Calculated properties

Compound	Space group	Case	Method	Remark	Result
Ge2Si (100) surface	C2, no. 5	H-capped slab of thickness 8.3 Å	HSE06	-	electron affinity 3.1 eV
ZnCu2Au (100) surface	I4/mmm, no. 139	film thickness 7.5 Å	rMS-RPBEl	doubtful: the k-mesh, or the interpolation on it, may be too coarse	density of states within about 0.2 eV of the Fermi level 0.312 states/eV per atom
CdCu2SiSe4	Pmn21, no. 31	substitutional Te on the Cu site (Te_Cu), substituted fraction x = 1/8	LDA	doubtful: it includes the strain energy of another functional's geometry	substitution energy 2.3 eV
CoPtZn2	Fm-3m	-	vdW-DF2	doubtful	density of states within about 0.4 eV of the Fermi level 0.599 states/eV per atom